DFT results

transition-state theory on rev-vdW-DF2//r2SCAN+rVV10 run on bare Mo(110) slab, reaction Ta(NMe2)5 → TaC8H24N4* + C2H6N* (Ta(NMe2)5 = pentakis(dimethylamido)tantalum), lateral cell area 1.12 nm², under 10 Pa of gas (remark: this method missed its lab check on sticking probabilities; the adsorbed molecule has a nearly broken bond; the saddle may be that of another motion; with estimated vibrations) finished: base-10 logarithm of the per-site net rate in s⁻¹ at 150 °C, assuming no competing reactions = 0.6, base-10 logarithm of the per-site net rate in s⁻¹ at 250 °C, assuming no competing reactions = 3.0, base-10 logarithm of the per-site net rate in s⁻¹ at 350 °C, assuming no competing reactions = 3.7, base-10 logarithm of the per-site net rate in s⁻¹ at 450 °C, assuming no competing reactions = 2.9
PBE0-D3(BJ)/SMD//B3LYP-D4 with 12 explicit outer waters run on acid ionization [WO(C2O4)(OH)2(H2O)](aq) ⇌ H⁺(aq) + [WO2(C2O4)(OH)(H2O)]⁻(aq), ligand, in any protonation state: oxalate (remark: the same calculation in ωB97M-V/SMD missed its lab check; the method's mean absolute error on like measurements is 2.2 log units; a species often fell apart among outer waters; a structure keeps a stray imaginary mode) finished: −log Ka at 25 °C = -2.9